Formula & Symmetry & System & Theory & Remark & Result \\
\hline
gas-phase formation of Hf(PH$_{2}$)Cl$_{3}$ and HCl from HfCl$_{4}$ and PH$_{3}$ by protonolysis & - & - & ωB97X-D3(BJ) & - & molar reaction entropy Δ$_{r}$S at T = 298 K and p = 1 bar 21.4 J/(mol K); zero-point energy correction to the reaction enthalpy -5.9 kJ mol⁻¹ \\
gas-phase dissociative ionization e⁻ + ZnMe(tBu) → Zn(tBu)⁺ + CH3 + 2 e⁻ & - & - & CCSD(T)//ωB97X-D3(BJ) & not checked against measurements & thermochemical onset at 0 K 9.64 eV \\
the gas-phase dissociative ionization e⁻ + VEt3(OH) → VEt2(OH) + C2H5⁺ + 2 e⁻ & - & - & ωB97M-V//ωB97X-D3(BJ) & not checked against measurements & thermochemical onset at 0 K 9.91 eV \\
inverse spinel Zn$_{2}$SnO$_{4}$ & No. 91 & Ti-on-Sn substitution, chemical potentials referenced to the elemental phases & r2SCAN with HSE06 band edges & not checked against measurements & defect formation energy with E$_{F}$ halfway between the VBM and CBM -4.26 eV; ground-state defect charge for E$_{F}$ − E$_{V}$ = E$_{g}$/2 0.00 e \\
the reaction Zr(N(CH3)2)3Cp(g) + 4 Al(C2H5)3(g) → ZrAl3(s) + Al(C2H5)2Cp(g) + 3 CH3NCH2(g) + 10 C2H4(g) + 13/2 H2(g) & - & - & optB88-vdW//rev-vdW-DF2 & this method missed its lab check, putting depositions too far uphill & electronic reaction energy ΔE$_{r}$ 13.13 eV; Δ$_{r}$G at 200 °C, p$_{i}$ = 1 bar for every gas 1.55 eV; Δ$_{r}$G at 300 °C, p$_{i}$ = 1 bar for every gas -0.47 eV; Δ$_{r}$G at 400 °C, p$_{i}$ = 1 bar for every gas -2.48 eV \\
Ge–Ge bond-breaking reaction of N(CH$_{3}$)$_{4}$⁺/OH⁻ with GeH(GeH$_{3}$)(OH)-GeH$_{3}$, a cluster model for germanium, in water & - & microsolvated by 3 additional H2O, c(preassociated etchant) = 1 mol/L, associative path & ωB97M-V/SMD//B3LYP-D4 & this method missed its lab check; the change with temperature is unreliable; ωB97M-V's barriers for Ge and SiGe are far above those from measured etch rates & ΔG‡ at 80 °C (maximum rise in G from the reactants or any prior minimum) 77.2 kJ mol⁻¹; log10 of the pseudo-first-order Eyring rate constant per bond in s⁻¹ at 80 °C and 1 mol/L preassociated etchant 1.5 \\
hydroxylated α-Al2O3(0001), with 15.3 bridging OH per nm² & - & reaction O-AlMeCl* + O → O-AlCl(CH2)* + OH (hydrogen abstraction by a radical; following O-H* + AlMe2Cl → O-AlMeCl* + CH4; the grafted Al is bonded to one O and two OH of the surface), 1.37 nm² cell & r2SCAN+rVV10 & no other adsorption site was searched & zero-point energy correction to the adsorption energy before reaction 0.03 eV \\
Ge(111), with one H on each top Ge atom & - & etch step (*Ge)SiCl3 + HCl(g) → *GeH + SiCl4(g) (HCl breaking the last Si-Ge back bond), 1.25 nm² cell & r2SCAN+rVV10 & its k-points omit Γ, so the gap may be too wide & E$_{LUMO}$ of the reacted slab (E$_{vac}$ = 0, any gas product removed) -3.20 eV \\